Computed values

crystal, space group, system, theory, remark, result
HgRaAs2O7, "P-1, triclinic", -, r²SCAN, -, mean net atomic charge of Ra from Bader analysis 1.74 e; mean net atomic charge of Hg from Bader analysis 1.19 e; mean net atomic charge of As from Bader analysis 2.79 e; mean net atomic charge of O from Bader analysis -1.21 e
NO3Br, "P2_12_12_1, orthorhombic", -, r²SCAN+rVV10, -, energy above hull (E_hull) 40 meV per atom; E_coh 3.08 eV/atom; D_calc 3.09 g/cm^3
C4H5N3O5, P-1, -, r²SCAN+rVV10, -, energy separation between the two highest valence bands 0.33 eV
intermetallic Rb3KZn2Sn2, "Pm, monoclinic", -, r²SCAN, -, V/N 39 Å³/atom
CuAgBa2Te2F2, "P-4m2, tetragonal", -, r²SCAN, -, energy separation between the two highest valence bands 0.00 eV
MgCo3Ru3P4 (magnesium cobalt ruthenium phosphide), "P-6m2, hexagonal", 99Ru Mössbauer parameters, r²SCAN, -, ruthenium isomer shift referenced to metallic ruthenium -0.43 mm/s; Ru quadrupole coupling constant 0.55 mm/s; ruthenium electric field gradient (Vzz) 7.06 ×10²¹ V/m²; quadrupole asymmetry parameter for ruthenium 0.61
Eu4N2HBr, "R-3m, rhombohedral", -, r²SCAN, -, ρ × λ (worst axis) 196 ×10⁻¹⁶ Ω m²; spin polarization of the current 100 %
CrZrO4, P2/c, -, r²SCAN+U, -, V/N 10 Å³/atom
C23H32N4, "P1, triclinic", -, r²SCAN+rVV10, -, 45 component of the elastic stiffness tensor in Voigt notation 1.4 GPa; 46 component of the elastic stiffness tensor in Voigt notation -3.2 GPa; 56 component of the elastic stiffness tensor in Voigt notation 1.1 GPa
Tl2PuSe3, P21/m, -, r²SCAN+rVV10, -, magnitude of the spin contribution to the plutonium magnetic moment in the presence of SOC 3.98 μB
GeSi7O16, "P3_121, trigonal", -, r²SCAN+SOC, -, Eg (r2SCAN+SOC) 6.07 eV
Cs2Ca2NpO6 (cesium calcium neptunium oxide), "C2/m, monoclinic", -, r²SCAN+U, -, magnitude of CQ(Ca) 3.44 MHz; position of the highest-frequency peak in the calcium NQR spectrum 0.736 MHz
TlInCl2 (thallium indium chloride), "P4mm, tetragonal", -, HSE06, -, calculated direct band gap 2.76 eV; calculated band gap including spin-orbit coupling 2.51 eV; calculated Eg^dir (with SOC) 2.51 eV
Fr2NaLaCl6, Fm-3m, -, r²SCAN+SOC, -, SOC-induced valence-band spin splitting 0.00 meV; coefficient α of the SOC-induced valence-band spin splitting 0.00 eV Å; spin-orbit-induced spin splitting in the conduction band 0.00 meV; SOC-induced spin-splitting parameter α (conduction band) 0.00 eV Å
C12H16Br2, P21/c, -, r²SCAN+rVV10, -, V/N 9 Å³/atom
SrNpVO6 (strontium neptunium vanadium oxide), "P312, trigonal", -, r²SCAN, -, local magnetic moment on Np 1.21 μB; local magnetic moment on V 0.69 μB; local magnetic moment on O -0.06 μB
Fe4RhPt, Cmmm, -, r²SCAN, -, local magnetic moment on Rh 1.03 μB; local magnetic moment on Pt 0.56 μB
intermetallic Sr2Au5Al, "I4mm, tetragonal", -, r²SCAN, elastically unstable, D_calc 9.88 g/cm^3
Ba2SrBiO6, P21/c, -, r²SCAN, -, magnitude of the spin contribution to the oxygen magnetic moment in the presence of SOC 0.16 μB; total spin magnetic moment with spin-orbit coupling 1.00 μB per formula unit
CoRuGaGe (cobalt ruthenium gallium germanide), "F-43m, cubic", -, r²SCAN, -, σ_abs/V for a small spherical nanoparticle in water at λ = 400–700 nm 16 μm²/μm³; σ_abs/V for a small spherical nanoparticle in water at λ = 700–1350 nm 5.2 μm²/μm³
Cd2TeS, "I-42d, tetragonal", -, r²SCAN+rVV10 shifted to the HSE06 gap, -, calculated E_onset − Eg 0.12 eV; direct absorption onset at α = 10 μm⁻¹ 2.99 eV; direct optical absorption coefficient α at λ = 589 nm 4.4 per μm; ideal solar cell efficiency for a 0.5 μm thick absorber with direct absorption only 26.4 %
Nb7Mo5, Cmmm, -, r²SCAN, -, DOS(EF) 0.70 per eV per atom
K2CrCl4 (potassium chromium chloride), "P4/mmm, tetragonal", -, r²SCAN+U+rVV10, -, electron effective mass mn* (density of states) 6.8 m_e; effective density of states in the conduction band at 300 K 4.4e+20 cm^-3; energy offset of the next same-spin conduction band 0.64 eV; hole DOS effective mass 27 m_e; effective valence band density of states (300 K) 3.5e+21 cm^-3; energy separation to the next valence band of the same spin 0.00 eV
Sr2MnPd3Sb4 (strontium manganese palladium antimonide), "P-4m2, tetragonal", -, r²SCAN, -, magnitude of the spin contribution to the manganese magnetic moment in the presence of SOC 4.09 μB
KAl3Si3O10(OH)2, Cc, -, r²SCAN, -, electron effective mass m* 0.50 m_e
intermetallic Ti3Sn, "Pm-3m, cubic", -, r²SCAN, -, unscreened free-electron (Drude) plasma energy 3.42 eV; first (lowest) plasmon energy 16.82 eV; −ε1/ε2 at 633 nm 0.05; solar absorptance of an opaque sample 44 %; light transmittance τv of a 10 nm layer 24 %; average interband ε₂ between 800 and 2500 nm 35
Rh4SnAs3, Pm, -, r²SCAN, -, absorptive part of the interband relative permittivity at 0.5 eV 29; absorptive part of the interband relative permittivity at 0.75 eV 22; absorptive part of the interband relative permittivity at 1 eV 24; absorptive part of the interband relative permittivity at 1.25 eV 24; absorptive part of the interband relative permittivity at 1.5 eV 21; absorptive part of the interband relative permittivity at 2 eV 22
Th3PN6, "Cmc2_1, orthorhombic", -, r²SCAN, -, saturation magnetic polarisation Js 0.051 T; spin polarisation P(EF) -40 %
BiCa4Te2I, "I4/mmm, tetragonal", -, r²SCAN+rVV10, -, electron effective mass mn* (density of states) 0.63 m_e; effective density of states in the conduction band at 300 K 1.2e+19 cm^-3; energy of the next conduction band above the lowest one 0.00 eV; mh 0.62 m_e; hole DOS effective mass 0.73 m_e; effective valence band density of states (300 K) 1.6e+19 cm^-3
CuMnRhSe4 (copper manganese rhodium selenide), "Imma, orthorhombic", -, r²SCAN, -, copper 3d density of states at the Fermi energy per eV per copper atom 0.30; manganese 3d density of states at the Fermi energy per eV per manganese atom 0.28; rhodium 4d density of states at the Fermi energy per eV per rhodium atom 0.24; selenium 4p density of states at the Fermi energy per eV per selenium atom 0.40
Lu2WO6, P212121, -, r²SCAN, -, shortest W–O bond length 1.84 angstrom; shortest Lu–O bond length 2.18 angstrom
KMnPuTe3 (potassium manganese plutonium telluride), "P2_1/m, monoclinic", -, r²SCAN+rVV10, -, electron effective mass m* 13.00 m_e